DFT results

The (110) surface of WMoN (space group I41md) (7.5 Å film) was studied in DFT-PBEsol, where its E_surf equals 3.03 J/m^2. the MgCd3Se2Te2(11-20) surface (space group P3m1) (4.5 Å thick layer) was studied in SevenNet-0 (machine-learned potential), where its E_surf equals 0.17 J/m^2. Within DFT-PBE, the W2MoSi6(010) surface (space group Fmmm) (7.9 Å thick layer) is found to have an E_surf of 2.38 J/m^2. The (110) surface of pyrite-type NiS2 (space group Pa-3) (3.9 Å film) was studied in revPBE (remark: doubtful: it includes the strain energy of another functional's geometry), where its E_surf equals 0.33 J/m^2. the ZrTaC2(110) surface (space group P4/mmm) (4.6 Å thick layer) was studied in MACE-MPA-0 (machine-learned potential), where its E_surf equals 2.02 J/m^2. the wurtzite ZnS(10-10) surface (space group P63mc) (9.8 Å thick layer) was studied in optB86b-vdW (remark: doubtful: it includes the strain energy of another functional's geometry), where its E_surf equals 0.59 J/m^2. Within DFT-PBE, the TiNbO4(100) surface (space group Cmmm) (6.6 Å thick layer) is found to have an E_surf of 0.52 J/m^2. the CsLuS2(11-20) surface (space group R-3m) (5.9 Å thick layer) was studied in DFT-PBEsol, where its E_surf equals 0.66 J/m^2. Within DFT-PBE, the (001) surface of CoSbS (space group P213) (5.8 Å film) is found to have an E_surf of 0.70 J/m^2. Within optB86b-vdW, the Ga(010) surface (space group Cmce) (15.5 Å thick layer) (remark: doubtful: it includes the strain energy of another functional's geometry) is found to have an E_surf of 1.06 J/m^2. In experiments on Ga (Cmce), the mean surface energy is 0.77 J/m² (293 K). the SrAl4(100) surface (space group I4/mmm) (8.9 Å thick layer) was studied in PBE+D3(BJ) (remark: doubtful: it includes the strain energy of another functional's geometry), where its E_surf equals 1.06 J/m^2. Within DFT-PBE, the InGaAs2(11-20) surface (space group R3m) (6.3 Å thick layer) is found to have an E_surf of 0.49 J/m^2. the Cu(110) surface (space group Fm-3m) (5.1 Å thick layer) was studied in PBEsol+D3(BJ) (remark: doubtful: it includes the strain energy of another functional's geometry), where its E_surf equals 2.82 J/m^2. In the lab, Cu (Fm-3m) shows a mean surface energy of 1.65 J/m². Within MACE-MPA-0 (machine-learned potential), the C11b WSi2(001) surface (11.7 Å thick layer) is found to have an E_surf of 2.24 J/m^2. Within DFT-r2SCAN, the (001) surface of rutile CrO2 (space group P42/mnm) (5.8 Å film) (remark: doubtful: it includes the strain energy of another functional's geometry) is found to have an E_surf of 1.44 J/m^2. the Ta2Nb3N5(100) surface (space group C2) (20.7 Å thick layer) was studied in TPSS (remark: doubtful: it includes the strain energy of another functional's geometry), where its E_surf equals 3.33 J/m^2. the TiGeO4(100) surface (space group Pmn21) (5.8 Å thick layer) was studied in MACE-MPA-0 (machine-learned potential), where its E_surf equals 0.83 J/m^2. Within DFT-r2SCAN, the (010) surface of PbSO3 (space group P21/m) (8.1 Å film) is found to have an E_surf of 0.49 J/m^2. The (110) surface of Zn3SO2 (space group Cmc21) (5.1 Å film) was studied in AM05 (remark: doubtful: it includes the strain energy of another functional's geometry), where its E_surf equals 0.72 J/m^2. the hexagonal Li3P(11-20) surface (4.2 Å thick layer) was studied in PBE+D3 (remark: doubtful: it includes the strain energy of another functional's geometry), where its E_surf equals 0.83 J/m^2. Within PET-OMAD-S+D3(BJ) (machine-learned potential), the InGaPAs(11-20) surface (space group P3m1) (8.3 Å thick layer) is found to have an E_surf of 0.87 J/m^2. the Cd2Zn3S3Se2(11-20) surface (space group R3m) (4.0 Å thick layer) was studied in MACE-MPA-0+D3(BJ) (machine-learned potential), where its E_surf equals 0.45 J/m^2. Within DFT-PBEsol, the GdLi(110) surface (space group Pm-3m) (5.2 Å thick layer) is found to have an E_surf of 0.71 J/m^2. Within DFT-PBEsol, the AgAuCuSn(11-20) surface (space group P3m1) (6.3 Å thick layer) is found to have an E_surf of 0.84 J/m^2.